DFT results

1. Ta2TiMoSi4 (space group Pmm2): HSE06 calculated band gap 0.0 eV
2. SbGa3Se4Te2 (space group Cm), +0.8% strain applied along the [100] axis: PET-MAD-S 1.6 (machine-learned potential) energy difference ΔE with respect to the unstrained lattice 0.267 meV atom⁻¹, uniaxial stress σ (positive in tension) 0.355 GPa